Simulation summary

An O atom (bonded to 3 In at 2.01 to 2.19 Å) in amorphous indium gallium zinc oxide with an atomic ratio of In:Ga:Zn = 2:1:1 (defect-free, quenched sample 7) was studied in r²SCAN with semicore states (remark: such values missed their lab check; a learned potential made the glass), where its ¹⁷O quadrupole coupling C_Q (eQV_zz/h) equals 5.27 MHz. Within HSE06 on r²SCAN geometries, an O atom (bonded to 2 Ga and 1 Zn; 3.04 Å from the defect) at an O vacancy holding one H (charge -1; as H on metal; the missing O was bonded to 1 Ga and 2 Zn; nearest metals Zn at 1.6 Å, Zn at 1.7 Å, Zn at 2.1 Å, Zn at 2.2 Å and Zn at 3.3 Å) in amorphous indium gallium zinc oxide with an atomic ratio of In:Ga:Zn = 1:1:4 (remark: such values missed their lab check; a learned potential made the glass; it may ionize in a larger cell; metals trap two of the electrons, and in HSE06 such forms are almost never as stable as charge +1; includes a lasting rearrangement of the glass) is found to have a ¹⁷O quadrupole coupling C_Q (eQV_zz/h) of 4.79 MHz.